## SiGe (space group F-43m) doped with Cd to 1.5×10²¹ cm⁻³ (6.25% substitution of Ge), neutral dopants arranged periodically in an ordered alloy, fixed undoped r2SCAN cell, without spin-orbit interaction
HSE06 on r2SCAN geometries results
remark: not checked against measurements
ε_v − ε_F for the undoped host with a jellium background at matched hole concentration: 0.686 eV

## AlAs (F-43m) with Mg on 6.25% of the Al sites (1.4×10²¹ cm⁻³), periodic array of neutral dopants, at the undoped r2SCAN lattice, no spin-orbit coupling
r2SCAN meta-GGA results
remark: not checked against measurements
rigid-band Fermi energy measured downward from the valence band edge of the dopant-free host at matched hole density: 0.228 eV
density of states at E_F with the host bands unperturbed and E_F shifted to give the same hole concentration: 9e+21 per eV per cm³

## Si₃Ge in the P-4m2 structure with 6.25% substitution of Ge by Zn (7.5×10²⁰ cm⁻³), neutral dopants arranged periodically in an ordered alloy, fixed undoped r2SCAN cell, without spin-orbit interaction
TASK on r2SCAN geometries results
remark: not checked against measurements; the band is ill-defined at some k-points; the Fermi level is uncertain
penetration of the Fermi level into the valence band: 0.461 eV
E_CBM − E_F: 1.047 eV

## CdTe (F-43m) with P on 3.12% of the Te sites (4.5×10²⁰ cm⁻³), periodic array of neutral dopants, at the undoped r2SCAN+rVV10 lattice, no spin-orbit coupling
HSE06 on r2SCAN geometries results
remark: not checked against measurements
penetration of the Fermi level into the valence band: 0.127 eV
E_CBM − E_F: 1.625 eV

## Fd-3m silicon host with beryllium impurities at 3.12% occupancy of the Si site (1.5×10²¹ cm⁻³), neutral dopants in a periodic supercell, undoped r2SCAN lattice parameters, without SOC
TASK on r2SCAN geometries results
remark: not checked against measurements
rigid-band Fermi energy measured downward from the valence band edge of the dopant-free host at matched hole density: 0.673 eV
density of states at E_F with the host bands unperturbed and E_F shifted to give the same hole concentration: 7.9e+21 per eV per cm³

## BP (F-43m) with Be on 1.56% of the B sites (6.7×10²⁰ cm⁻³), periodic array of neutral dopants, at the undoped r2SCAN lattice, no spin-orbit coupling
HSE06 on r2SCAN geometries results
remark: not checked against measurements
ε_v − ε_F for the undoped host with a jellium background at matched hole concentration: 0.234 eV

## InAlP₂ in the P-4m2 structure with 6.25% substitution of In by Cd (6.8×10²⁰ cm⁻³), neutral dopants arranged periodically in an ordered alloy, fixed undoped r2SCAN cell, without spin-orbit interaction
TASK on r2SCAN geometries results
remark: not checked against measurements
rigid-band Fermi energy measured downward from the valence band edge of the dopant-free host at matched hole density: 0.220 eV
density of states at E_F with the host bands unperturbed and E_F shifted to give the same hole concentration: 6.5e+21 per eV per cm³

## AlAs (F-43m) with Be on 3.12% of the Al sites (6.8×10²⁰ cm⁻³), periodic array of neutral dopants, at the undoped r2SCAN lattice, no spin-orbit coupling
HSE06 on r2SCAN geometries results
remark: not checked against measurements
penetration of the Fermi level into the valence band: 0.152 eV
E_CBM − E_F: 2.200 eV

## GaAlAs2 (P-4m2) with Be on 6.25% of the Al sites (6.8×10²⁰ cm⁻³), ordered alloy, periodic array of neutral dopants, at the undoped r2SCAN lattice, no spin-orbit coupling
LAK on r2SCAN geometries results
remark: not checked against measurements
rigid-band Fermi energy measured downward from the valence band edge of the dopant-free host at matched hole density: 0.185 eV
density of states at E_F with the host bands unperturbed and E_F shifted to give the same hole concentration: 5.9e+21 per eV per cm³

## nitrogen-doped 2H-MoS₂ (P63/mmc) at a doping level of 5.8×10²⁰ atoms/cm³ (1.56% S-site substitution), bulk layered host at its undoped r2SCAN+rVV10 lattice constants, regularly spaced neutral dopants, without spin-orbit effects
LAK on r2SCAN+rVV10 geometries results
remark: not checked against measurements
penetration of the Fermi level into the valence band: 0.236 eV
E_CBM − E_F: 1.227 eV

## Sb-site-doped AlSb (F-43m) with 2.7×10²⁰ C atoms per cm³ (1.56% of that sublattice), periodically repeated neutral impurity, at the pure host's r2SCAN+rVV10 lattice constants, SOC not included
TASK on r2SCAN geometries results
remark: not checked against measurements
penetration of the Fermi level into the valence band: 0.105 eV
E_CBM − E_F: 2.152 eV

## Zn-site-doped ZnSe (F-43m) with 6.9×10²⁰ Li atoms per cm³ (3.12% of that sublattice), neutral dopants in a periodic supercell, undoped r2SCAN lattice parameters, without SOC
LAK on r2SCAN geometries results
remark: not checked against measurements
ε_v − ε_F for the undoped host with a jellium background at matched hole concentration: 0.140 eV

## As-site-doped AlAs (F-43m) with 6.8×10²⁰ Si atoms per cm³ (3.12% of that sublattice), neutral dopants in a periodic supercell, undoped r2SCAN lattice parameters, without SOC
TASK on r2SCAN geometries results
remark: not checked against measurements
penetration of the Fermi level into the valence band: 0.114 eV
E_CBM − E_F: 2.414 eV

## InAlP₂ in the P-4m2 structure with 3.12% substitution of Al by Mg (3.4×10²⁰ cm⁻³), neutral dopants arranged periodically in an ordered alloy, fixed undoped r2SCAN cell, without spin-orbit interaction
r2SCAN meta-GGA results
remark: not checked against measurements
penetration of the Fermi level into the valence band: 0.143 eV
E_CBM − E_F: 2.051 eV

## InAlP₂ (P-4m2) containing 1.4×10²¹ Zn atoms/cm³ in place of 12.5% of the In atoms, neutral dopants arranged periodically in an ordered alloy, fixed undoped r2SCAN cell, without spin-orbit interaction
TASK on r2SCAN geometries results
remark: not checked against measurements
ε_v − ε_F for the undoped host with a jellium background at matched hole concentration: 0.303 eV

## CdTe (F-43m) with Na on 3.12% of the Cd sites (4.5×10²⁰ cm⁻³), periodic array of neutral dopants, at the undoped r2SCAN+rVV10 lattice, no spin-orbit coupling
r2SCAN meta-GGA results
remark: not checked against measurements
penetration of the Fermi level into the valence band: 0.117 eV
E_CBM − E_F: 1.377 eV

## GaAlAs₂ (P-4m2) containing 1.4×10²¹ Be atoms/cm³ in place of 12.5% of the Al atoms, neutral dopants arranged periodically in an ordered alloy, fixed undoped r2SCAN cell, without spin-orbit interaction
r2SCAN meta-GGA results
remark: not checked against measurements
ε_v − ε_F for the undoped host with a jellium background at matched hole concentration: 0.285 eV

## AlP (space group F-43m) doped with C to 1.5×10²¹ cm⁻³ (6.25% substitution of P), neutral dopants in a periodic supercell, undoped r2SCAN lattice parameters, without SOC
HSE06 on r2SCAN geometries results
remark: not checked against measurements
rigid-band Fermi energy measured downward from the valence band edge of the dopant-free host at matched hole density: 0.216 eV
density of states at E_F with the host bands unperturbed and E_F shifted to give the same hole concentration: 1e+22 per eV per cm³

## ZnSe (F-43m) with As on 6.25% of the Se sites (1.4×10²¹ cm⁻³), periodic array of neutral dopants, at the undoped r2SCAN lattice, no spin-orbit coupling
HSE06 on r2SCAN geometries results
remark: not checked against measurements
penetration of the Fermi level into the valence band: 0.167 eV
E_CBM − E_F: 2.357 eV

## Sb-site-doped InSb (F-43m) with 4.5×10²⁰ C atoms per cm³ (3.12% of that sublattice), periodically repeated neutral impurity, at the pure host's r2SCAN+rVV10 lattice constants, SOC not included
LAK on r2SCAN geometries results
remark: not checked against measurements
rigid-band Fermi energy measured downward from the valence band edge of the dopant-free host at matched hole density: 0.198 eV
density of states at E_F with the host bands unperturbed and E_F shifted to give the same hole concentration: 3.6e+21 per eV per cm³

## arsenic-doped γ-InSe, R3m, with As substituting for 6.25% of the Se atoms (1.1×10²¹ /cm³), bulk van der Waals crystal, ordered neutral dopants on the site next to 3 In in the layer's lower half along z, lattice fixed at undoped-host r2SCAN+rVV10 values, 3m site, without spin-orbit coupling
HSE06 on r2SCAN+rVV10 geometries results
remark: not checked against measurements; another form is close in energy, and other methods may prefer it
penetration of the Fermi level into the valence band: 0.341 eV
E_CBM − E_F: 1.228 eV

## BP (space group F-43m) doped with Si to 2.7×10²¹ cm⁻³ (6.25% substitution of P), neutral dopants in a periodic supercell, undoped r2SCAN lattice parameters, without SOC
TASK on r2SCAN geometries results
remark: not checked against measurements
ε_v − ε_F for the undoped host with a jellium background at matched hole concentration: 0.622 eV

## Ga-site-doped GaP (F-43m) with 7.7×10²⁰ Cd atoms per cm³ (3.12% of that sublattice), neutral dopants in a periodic supercell, undoped r2SCAN lattice parameters, without SOC
r2SCAN meta-GGA results
remark: not checked against measurements
ε_v − ε_F for the undoped host with a jellium background at matched hole concentration: 0.215 eV

## BAs (space group F-43m) doped with Zn to 2.3×10²¹ cm⁻³ (6.25% substitution of B), neutral dopants in a periodic supercell, undoped r2SCAN lattice parameters, without SOC
r2SCAN meta-GGA results
remark: not checked against measurements
rigid-band Fermi energy measured downward from the valence band edge of the dopant-free host at matched hole density: 0.596 eV
density of states at E_F with the host bands unperturbed and E_F shifted to give the same hole concentration: 6.4e+21 per eV per cm³